First-principles data

crystal, symmetry, system, theory, result, measured
NaCa3SiS3, Pban, -, r2SCAN, volume 23.1 A^3/atom, -
Ba7Mg2Au10, Immm, -, r2SCAN, incompressibility 40 GPa, -
ordered Hf₀.₅Zr₀.₅O₂, P2₁/c, -, r2SCAN, mass density 7.00 g/cm3; cohesive energy per atom 7.62 eV/atom, -
α-cristobalite SiO₂, -, -, r2SCAN, incompressibility 15 GPa, "bulk modulus = 16.4 GPa (α-cristobalite, 298 K, adiabatic, Voigt-Reuss-Hill average)"
Cs4Na3CaSbTe3, P4/nmm, (001) surface, band alignment in G0W0 (on r2SCAN's bands), G0W0 ionization potential 3.47 eV; one-shot GW electron affinity at the most stable facet 0.53 eV, -
LaGaTe₂, P2₁/m, -, r2SCAN, mass density 6.43 g/cm3; energy above the convex hull of competing phases 39 meV per atom; cohesive energy per atom 4.08 eV/atom, -
SrCaCuO₂I₂, I4mm, -, r2SCAN+U+rVV10, enthalpy of formation -2.01 eV/atom, -
Ni₆TlInN₂, Fm3̄m, -, r2SCAN, total magnetic moment per atom 0.00 μB/atom, -
AcCu₂P₂, Pnma, spin-paired calculation, r2SCAN, mass density 7.46 g/cm3; cohesive energy per atom 4.46 eV/atom; density of states at the Fermi energy 0.431 per eV per atom, -
CoNiB2, Amm2, -, r2SCAN, volume 7.8 A^3/atom, -
W₃Ni₄Pt₂, P2₁/m, -, r2SCAN, shear elastic modulus 103 GPa; E-modulus 277 GPa, -
Ta7Rh21Pt12, P-6m2, -, PBEsol, total magnetic moment per atom 0.00 μB/atom, -
BaRu₂B₂, I4/mmm, -, r2SCAN, shear elastic modulus 38 GPa; E-modulus 100 GPa, -
ErPdSb, P6₃mc, -, r2SCAN, volume 22.0 A^3/atom, -
Ti₅Pd₂₅Te₈, I4/m, -, PBEsol, shear elastic modulus 34 GPa; E-modulus 84 GPa, -
K₂CuNbO₃Te, P4/nmm, -, r2SCAN, mass density 4.77 g/cm3; energy above the convex hull of competing phases 102 meV per atom; cohesive energy per atom 4.75 eV/atom; density of states at the Fermi energy 0.15 per eV per atom, -
BaLaYSiO3N2, Fmmm, -, "PBEsol, at the ground state's structure", estimated energy separation from the Ce³⁺ 5d state to the conduction band minimum 0.30 eV, -
Sr₁₆AuHf₇O₃₂, P2/m, -, PBE0, volume 15.2 A^3/atom, -
In₄Sn₃Ta₃S₂₀, P1, -, r2SCAN, total magnetic moment per atom 0.00 μB/atom, -
CdBe2Se3, Cmc21, (100) surface, r2SCAN, E_vac − E_VBM 6.50 eV, -
ordered In₀.₇₅Al₀.₂₅P, P4̄3m, -, r2SCAN, volume 24.3 A^3/atom, -
Ba₈Bi₅Mg₃O₂₄, Pm3̄m, -, r2SCAN, total magnetic moment per atom 0.00 μB/atom, -
BiMgSbO₆, P4₂nm, -, HSE06, theoretical minimum direct energy gap 1.79 eV; theoretical Eg (with SOC) 1.83 eV, -
TiNi2Cd3, Fd-3m, -, r2SCAN, incompressibility 111 GPa, -
Nb3B4, Immm, (110) surface, r2SCAN, surface energy per unit area 2.92 J/m2, -
Ta7IrGa2, P2/m, -, r2SCAN, shear elastic modulus 96 GPa; E-modulus 251 GPa, -
V₃Be₂Si, Cmcm, -, r2SCAN, incompressibility 182 GPa, -
Ba₂HfZrO₆, Fm3̄m, (211) slab, r2SCAN, surface energy per unit area 1.47 J/m2, -
Ca₂ThF₆, P6₃/mmc, -, "r2SCAN+rVV10, harmonic", "lowest Γ-point optical phonon frequency (r2SCAN, negative if imaginary) 40 1/cm; largest vibrational wavenumber at the Brillouin-zone centre (r2SCAN, LO shift omitted) 493 1/cm; lowest r2SCAN vibrational frequency among modes that double the unit cell (negative for an imaginary mode) 24 1/cm; largest imaginary phonon frequency (r2SCAN, given as negative, 0 if none) 0 1/cm; highest lattice vibrational frequency from the r2SCAN meta-GGA 493 1/cm; first moment of the normalized r2SCAN phonon density of states 239 1/cm", -
Ba4Ti3O10, C2/c, -, r2SCAN, total magnetic moment per atom 0.00 μB/atom, -
NiAs-type PtSn, P6₃/mmc, (101̄0) slab, RPBE, DFT (RPBE) adsorption energy for H* -0.06 eV, -
Zr3Ru2OsB3, Pmma, -, r2SCAN, mass density 9.69 g/cm3; energy above the convex hull of competing phases 45 meV per atom; cohesive energy per atom 7.01 eV/atom; density of states at the Fermi energy 0.27 per eV per atom, -